First-principles data

With r²SCAN ΔSCF on r²SCAN+rVV10 geometries, we obtain for a surface W atom (bonded to H and 10 W, and to 2 C of the adsorbate; 0.1 Å above the adsorbate-free surface's top heavy atom) beside intact adsorbed butanal on adsorbate-free W(110) (areal coverage of 0.88 per square nanometer) (remark: its lab check passed, but had no case like this) a core-level W 4f7/2 binding energy (from the Fermi level, calibrated to one measured line) of 31.37 eV, a core-level W 4f7/2 binding-energy shift (relative to the substrate's own line) of -0.02 eV, an initial-state part of the W 4f7/2 shift (relative to the substrate's own line) of 0.12 eV and a final-state (screening) part of the W 4f7/2 shift (relative to the substrate's own line) of -0.14 eV.